DFT results

compound  case  functional  remark  result
I adlayer on γ-TiAl (110), Al termination  1.37 nm² cell  RPBE//rev-vdW-DF2  not checked against measurements; may be far too high, as forms that rebuild the surface were set aside  average formation energy per adsorbate at a coverage of 8.8 nm⁻², relative to gas-phase I2 -0.68 eV
an adlayer of atomic N on N-terminated ε-TaN(10-11)  1.12 nm² cell  RPBE//rev-vdW-DF2  not checked against measurements; the surface itself rearranges; lies above a mixture of thinner and denser layers in rev-vdW-DF2  average formation energy per adsorbate at a coverage of 8.0 nm⁻², relative to gas-phase N2 0.20 eV; average formation energy per adsorbate at a coverage of 8.9 nm⁻², relative to gas-phase N2 0.33 eV
atomic H adlayer on Ru(10-15)  1.35 nm² cell  r²SCAN+rVV10//rev-vdW-DF2  -  average formation energy per adsorbate at a coverage of 17.7 nm⁻², relative to gas-phase H2 -0.60 eV; average formation energy per adsorbate at a coverage of 20.7 nm⁻², relative to gas-phase H2 -0.54 eV; average formation energy per adsorbate at a coverage of 23.6 nm⁻², relative to gas-phase H2 -0.48 eV
Al(CH3)* on Co(0001)  0.85 nm² cell  rev-vdW-DF2  not checked against measurements; at best metastable in rev-vdW-DF2; a forced packing, past saturation  mean reaction energy per adsorbate for forming the adlayer from Al(s), CH4(g) and H2(g), at 11.8 nm⁻² 0.07 eV